Simulation summary

* MgGe3S2Se2 in R-3m: HSE06 (remark: doubtful: it includes the strain energy of another functional's geometry) ΔHf -0.46 eV atom⁻¹
* YGe in P63/mmc, started as NiAs type: HSE06 (remark: doubtful: it includes the strain energy of another functional's geometry) ΔHf -0.63 eV atom⁻¹
* AgIn in Pm-3m: SCAN (remark: doubtful: it includes the strain energy of another functional's geometry) ΔHf 0.06 eV atom⁻¹
* Mn₂NbS₄ in C2/m: r2SCAN (remark: doubtful: it relaxed to a cell whose proportions differ from the given one's by over 8%) ΔHf -1.06 eV atom⁻¹
* C3H20N4Te10 in Fmm2: rVV10 ΔHf 0.14 eV atom⁻¹
* CdAl₂SnO₆ in P-3m1: LDA (remark: doubtful: it includes the strain energy of another functional's geometry) ΔHf -2.32 eV atom⁻¹
* La₂Hf₂SiO₉ in C2/m: r2SCAN ΔHf -3.73 eV atom⁻¹
* Zr₈Ru₃Pd in P4/mmm: BLYP (remark: doubtful: it includes the strain energy of another functional's geometry) ΔHf -0.43 eV atom⁻¹
* KSnTe₂ in I4/mcm: SevenNet-l3i5 (machine-learned potential) ΔHf -0.59 eV atom⁻¹
* C₄H₁₂CdI₂N₄O₄ in Fdd2: r²SCAN+D3(BJ) (remark: doubtful: it includes the strain energy of another functional's geometry) ΔHf -0.61 eV atom⁻¹
* Y₂Sc₂BiSe₃ in Cmmm: r2SCAN ΔHf -1.66 eV atom⁻¹
* La₆Pt₂Au in P-31m: PET-OMat-S (machine-learned potential) ΔHf -0.63 eV atom⁻¹
* ScAuIn in P-62m: r²SCAN+SOC (remark: doubtful: it includes the strain energy of another functional's geometry) ΔHf -0.78 eV atom⁻¹
* RbNbO₃ in R3m: mBEEF ΔHf -2.71 eV atom⁻¹
* Ga2BiSb in P-4m2, P-4m2 order with 33% unlike pairs: r2SCAN ΔHf -0.12 eV atom⁻¹
* Nb₄W in I4/m: PET-OMat-S (machine-learned potential) ΔHf 0.00 eV atom⁻¹